Calculated properties

Calculations on a Zn atom (bonded to 4 O at 2.01 to 2.07 Å) in amorphous Ga-Zn oxide (Ga:Zn = 1:5) (defect-free, quenched sample 4) with r2SCAN with semicore states (remark: such values missed their lab check; a learned potential made the glass) yield a quadrupole coupling C_Q of ⁶⁷Zn of -17.6 MHz.

With r2SCAN ΔSCF on HSE06 geometries, we obtain for an added N atom (bonded to 1 Ga at 1.78 Å, 2 Al at 1.83 to 1.95 Å and 1 In at 2.34 Å; 0.2 Å into the amorphous Al2O3 from the interface) at an O vacancy with 2 N in place of 2 O beside it (charge 0; 0.6 Å into the amorphous InGaZnO4 from the interface) in a stack of a-Al2O3 on a-InGaZnO4 (remark: atoms' shifts narrowly missed their lab check; one small model of the interface; includes a wider rearrangement of the stack) a core-level N 1s binding energy (on a scale that puts the mean O 1s line of the amorphous Al2O3 at 531 eV, calibrated to one measured line of each element) of 396.42 eV.

With DFT (PBEsol), we obtain for the band of the bend of HfH bonded to two Cl and two O (mixed with the motion of the slab's own bonds; Si-O stretch of OH bonded to Hf and Si; one mode per cell) at the reacting site after the step O-HfCl3* + H2 → O-HfHCl2* + HCl (earlier: HfCl4 binds at O-H and loses Cl as HCl) on hydroxylated α-cristobalite SiO2(101) (single silanols, 4.9 OH/nm²) (A_cell = 1.6 nm²) (remark: not checked against measurements; the product may have lower forms; less sure, as it couples to atoms that were held; rough, from few k-points) an infrared intensity (per cell, summed over both in-plane directions) of 160 km/mol.

Calculations on the recoil ejection of Mo from the surface of surface obtained by adding 1.3 N atoms per nm² to bare Mo(100) (Mo kicked along the outward surface normal, bonded to the surface by 9 Mo-Mo and 1 Mo-N bonds, 0.60 Å beneath the topmost atom, 0.79 nm² supercell, T = 0 K) with RPBE on r2SCAN geometries (remark: the same calculation in r2SCAN missed its lab check on differences between elements' cohesive energies) yield a frozen-atom removal energy (to take neutral Mo far away with every atom frozen) of 6.30 eV.

Calculations on the ligand transfer F* + AlF(CH3)2 → CH3* + AlF2(CH3), which hands CH3 to a top Zn atom (originally bonded to 4 F and 1 O) on surface-fluorinated wurtzite ZnO(10-10), θ(F) = 11.9 nm⁻² (A = 1.34 nm² per surface cell) with r2SCAN+rVV10 (remark: not checked against measurements; the surface is metastable, as it has a lower form) yield an energy of the most strongly bound state found (relative to the separated reactants) of -2.79 eV and a reaction energy (from the most strongly bound state found to the separated products) of 2.39 eV.

Calculations on CH2CCHC(CH2)O(ads) → CH2C(O)CHCCH(ads) + H(ads) on RuAl(110) with mixed Al/Ru termination with rev-vdW-DF2 (remark: not checked against measurements) yield a reaction energy (each species adsorbed separately) of -0.38 eV.

Calculations on a Ga atom (neighbours O at 1.78, 1.87, 1.94 and 1.95 Å; nearest metal Ga at 2.84 Å; 3.63 Å from the defect) at an O vacancy (charge +2; the missing O was bonded to 3 Ga; nearest metals Ga at 2.3 Å, Ga at 2.4 Å, Ga at 2.7 Å, Zn at 2.9 Å and Ga at 3.1 Å) in amorphous gallium-zinc oxide (2:1 Ga:Zn) with HSE06 ΔSCF on r2SCAN geometries (remark: not checked against measurements; a learned potential made the glass; includes a lasting rearrangement of the glass; without the cell's charged background, about 0.2 eV higher per unit of positive charge) yield a core-level Ga 2p binding-energy shift (relative to its element's mean in the defect-free film) of 1.14 eV.

Calculations on a gain peak (mostly the symmetric N-H stretch of hydrogen-bonded NH2 bonded to Si) in the infrared difference spectrum (after less before, reacting groups only, field normal to the surface, 20 cm-1 line width) of the step N-H* + Ru(EtCp)(dmpd) → N-Ru(EtCp)* + Hdmpd (dmpd = 2,4-dimethylpentadienyl) on β-Si3N4(0001) with NH2 and NH coverages of 6.0 and 6.0 nm⁻² (A_cell = 1.5 nm²) with r2SCAN+rVV10 (remark: such values missed their lab check in r2SCAN+rVV10; the product may have lower forms) yield a harmonic wavenumber of 3421 cm-1.

Calculations on O(i)–Y(La) in hexagonal La2O3 (space group P-3m1) (lowest-energy configuration for each charge state) with HSE06 hybrid DFT (remark: it may have changed its form; not checked against measurements) yield a change in formation energy at -2% biaxial strain in the (001) plane (charge +2, Fermi level at the valence band top) of 308 meV.

With r2SCAN meta-GGA, we obtain for a free-standing 2.9 nm thick (100) film of TaC (space group Fm-3m) (13 atomic layers, 300 K, current along [001]) (remark: not checked against measurements) a ballistic conductance per width of 33.8 G₀/nm, a ballistic conductance per cross-sectional area of 0.903 ×10¹⁵ S/m², a ratio to the bulk's ballistic conductance per area of 0.959 and a ratio to the bulk's conductivity (at the same constant relaxation time) of 0.884.

Calculations on Bi on Ge's site next to C on Ge's site in diamond-cubic Ge (space group Fd-3m) (net spin 0 μB at charge +1 and 1 μB at charge 0) with DD-r2SCAN (remark: from an extrapolated curve; such barriers missed their lab check, and real ones can be far lower) yield a classical capture barrier from the configuration-coordinate curves (electron capture at charge +1) of 0.10 eV, a Marcus capture barrier (electron capture at charge +1) of 0.01 eV, a classical capture barrier from the configuration-coordinate curves (hole capture at charge 0) of 0.00 eV and a Marcus capture barrier (hole capture at charge 0) of 0.01 eV.

With r2SCAN on PBEsol geometries, we obtain for randomly placed Mo atoms on Cu sites in cubic Cu (space group Fm-3m) (2.9 defects per 100 lattice sites, initialized ferromagnetically) (remark: this functional tends to overestimate metals' moments; relaxed without spin) a density of states at the Fermi level of 0.34 states/(eV atom).